DFT results

We ran optB88-vdW//rev-vdW-DF2 on the reaction WOCl4(g) + 2 H2O(g) → W(s) + 3/2 O2(g) + 4 HCl(g) (remark: this method missed its lab check, putting depositions too far uphill) and found that its ΔE_elec of reaction is 8.87 eV, its Gibbs free energy of reaction at 200 °C and 1 bar partial pressure of each gas is 6.91 eV, its Gibbs free energy of reaction at 300 °C and 1 bar partial pressure of each gas is 6.59 eV and its Gibbs free energy of reaction at 400 °C and 1 bar partial pressure of each gas is 6.26 eV.
When one Ar atom in amorphous Hf2Si2O5N2 (at one cell's lowest site, centred 3.1 Å from the nearest atom of the undisturbed glass, closest contact Ar to O 3.12 Å, at rest) is calculated with r²SCAN+rVV10 (remark: a learned potential made the glass), the atoms-in-molecules (AIM) charge on argon is -0.02 e, the largest single-atom displacement of the glass network is 0.06 Å and the glass deformation energy E_def is 0.01 eV.
When Si-site P neighboring a Si monovacancy (P_Si–V_Si) in 4H-SiC in #186 (in its lowest form at each charge) is calculated with DD-r²SCAN (remark: not checked against measurements), the charge-state -2 relaxation volume, Fermi level pinned to the valence band edge is 1.6 Å³, the relaxation volume for q = -2, EF at the CBM is 0.7 Å³, the rate of change of the formation energy with equibiaxial tensile strain in (001), charge -2, Fermi level at the top of the valence band is 35 meV/%, the rate of change of the formation energy with uniaxial-stress tensile strain along [100], q = -2, Fermi energy at the valence band edge, lowest value over orientations is -10 meV/% and the formation energy change per unit tensile strain under [100] uniaxial stress, highest value over orientations, q = -2, EF at the valence band maximum is 28 meV/%.
We ran LAK with a full core hole on r²SCAN geometries on an O atom (neighbours Ga at 1.82 Å (which has 4 O), In at 2.09 Å (6 O), In at 2.09 Å (5 O)) in a-InGaZnO (In:Ga:Zn = 3:1:1) (defect-free, quenched sample 7, 1 eV broadening, energy scale calibrated to ZnO's measured peak) (remark: such values missed their lab check; a learned potential made the glass) and found that its leading-edge position of the O K-edge XAS at σ_abs = 0.25 Mb is 532.05 eV, its centre of gravity of the oxygen K-edge X-ray absorption spectrum over 528–548 eV is 538.52 eV, its location of the 1st of 2 maxima in the O K-edge absorption cross-section is 533.8 eV and its O K-edge photoabsorption peak location (no. 2 of 2) is 538.6 eV.